Computed values

Q: What does rSCAN give for a two-dimensional (2D) nanosheet of Bi2Se2Te?
A: The electron affinity χ is 4.64 eV.

Q: What does SCAN give for GeIr2Pt2Si3 [Pm]?
A: The average DOS within approximately ±0.2 eV of the Fermi level is 0.141 states/eV per atom.

Q: What does r2SCAN give for Ge3Si3Sn4 [Imm2]?
A: The calculated band gap Eg is 0.00 eV.

Q: What does SevenNet-0+D3(BJ) (machine-learned potential) give for RbKMnF4 [I4mm] (+3% biaxial strain in the (100) plane)?
A: The average volume per atom is 18.3 A^3/atom.

Task: estimate the PBEsol result for CuAu-I ordered InGaAs2 [P-4m2].
Answer: average volume per atom 25.4 A^3/atom

Q: What does PET-OMat-S+D3(BJ) (machine-learned potential) give for GaInSeTe [P-6m2] (remark: without LO-TO splitting)?
A: The maximum zone-center phonon frequency (no LO-TO splitting) is 279 cm⁻¹.

Q: What does PBE give for B8ReV11 [P2/m]?
A: The total magnetic moment per atom is 0.00 μB per atom.

Task: estimate the Tersoff (force field) result for wurtzite gallium monoarsenide [P63mc] (+1.2% uniaxial strain along [11-20]).
Answer: frequency of the lowest Γ-point optical mode (negative values denote imaginary frequencies) 96.41 cm⁻¹